RuPtAl2 in P4/mmm, No. 123, spin-orbit: if heavy by the Boltzmann equation for a metal (r2SCAN, scaled by Ziman's formula, with PBEsol's spin-orbit correction) -> electrical resistivity due to phonon scattering at 77 K in the Ziman approximation, using r2SCAN with any correction for spin-orbit interaction 0.49 μΩ cm
1T-SiTe2 by the Boltzmann equation for a metal (r2SCAN, scaled by Ziman's formula, with PBEsol's spin-orbit correction) -> electrical resistivity due to phonon scattering at 77 K in the Ziman approximation, using r2SCAN with any correction for spin-orbit interaction 19.75 μΩ cm